[rev-vdW-DF2] atomic I adsorbed on Si-terminated C54-TiSi2(111) precovered with 1.7 C6H6 per nm², 1.82 nm² of surface per periodic cell: shortest adsorbate-to-substrate I–Ti bond distance = 2.99 Å